DFT results

| Crystal | Space group | Functional | K0 [GPa] |
|---|---|---|---|
| CsUO5SeCl | P2_1/c, No. 14 | r2SCAN meta-GGA | 15 |
| HfNi2Ge | Cmcm, No. 63 | r2SCAN meta-GGA | 180 |
| Zn2Pd2Y | P2_1/m, No. 11 | r2SCAN meta-GGA | 94 |
| MoTaAgO6 | P-31c, No. 163 | r2SCAN meta-GGA | 85 |